r2SCAN run on Sn₅Ni₅Nb₄ in I4̄, no. 82 finished: Nb 4d orbital occupancy per atom = 4.3, occupied Nb 4d band center relative to the valence band maximum = -2.08 eV, Ni 3d orbital occupancy per atom = 8.8, occupied Ni 3d band center relative to the valence band maximum = -2.19 eV, Sn 5s orbital occupancy per atom = 1.4, occupied Sn 5s band center relative to the valence band maximum = -7.51 eV
r²SCAN+rVV10 run on Th₂AsI₂ in P3̄m1, no. 164 finished: atomic volume = 33.9 A^3/atom
r2SCAN run on Hf3Co2In3 in P-62m finished: ħω_p (intraband, unscreened) = 3.20 eV, lowest principal unscreened plasma frequency = 2.64 eV, lowest plasmon energy ħω_pl = 14.65 eV, solar absorptivity of the opaque material = 45 %, light transmittance τ_v of a 10 nm layer = 17 %, width of the hyperbolic frequency range = 0.00 eV
r²SCAN+U+rVV10 run on PtCu₅Cl₁₂ in C2/m, no. 12 finished: opposite-spin valence band edge below the VBM = 0.13 eV, CBM offset between the two spin channels = 0.61 eV
r2SCAN run on Mg2Pd6H in Fm-3m finished: mean atoms-in-molecules (AIM) charge on Mg = 1.62 e, mean atoms-in-molecules (AIM) charge on Pd = -0.53 e, mean atoms-in-molecules (AIM) charge on H = -0.08 e
r2SCAN run on MgY₂ in Cmcm, no. 63 finished: EFG V_zz (Mg) = -0.23 ×10²¹ V/m², EFG asymmetry parameter η at the Mg site = 0.17, Mg quadrupolar coupling magnitude = 1.09 MHz, highest nuclear quadrupole resonance frequency of magnesium = 0.325 MHz
r2SCAN run on RbSrAlF6 in Imma finished: hole mass along the b-axis = 4.1 m₀
r²SCAN+rVV10 run on C₁₄H₁₄N₄O₄Zn in Cc, no. 9 finished: second-order elastic constant C46 = 1.3 GPa
r²SCAN+rVV10 run on ScKGeS₄ in P2₁/m, no. 11 finished: calculated E_g^dir = 1.97 eV
r2SCAN run on Pt₂O₃ in Cmmm, no. 65 finished: atomic volume = 11.8 A^3/atom
HSE06 run on NbS₂ in P1, no. 1 finished: magnitude of the largest Nb magnetic moment within atomic spheres = 0.51 μB
r2SCAN run on IrRhRuNb in Pmmm, no. 47 finished: mean imaginary dielectric constant ε₂ due to interband transitions at wavelengths of 800 to 2500 nm = 39